DFT results

r2SCAN meta-GGA predicts that the (111) surface of Bi24Sb2O41 in P222 has a surface energy of 0.59 J/m2.
r2SCAN+rVV10 predicts that the BiSc3S6 (1 0 0) surface in P21/m has a surface energy of 0.75 J/m2.